Computed values

HRhS2 (space group Pmn21, No. 31)
functional: vdW-DF-cx
calculated smallest direct gap: 0.472 eV

CaY3Pt4Mg2 (space group C2, No. 5)
functional: DFT (PBEsol)
density of states within about 0.2 eV of the Fermi level: 0.601 states/eV per atom
shear modulus (Hill average): 35.62 GPa
Young's modulus (Hill average): 95.26 GPa
Poisson's ratio (Hill average): 0.337
longitudinal speed of sound in a polycrystal: 4.027 km/s
transverse speed of sound in a polycrystal: 1.996 km/s

chalcopyrite cadmium germanium phosphide, -0.5% [001] uniaxial strain
functional: PET-OMat-S (machine-learned potential)
energy relative to the unstrained cell: 0.092 meV/atom
uniaxial stress, positive in tension: -0.265 GPa

V6SnGe (space group Pm-3, No. 200)
functional: DFT (PBEsol)
energy of formation: -0.2 eV per atom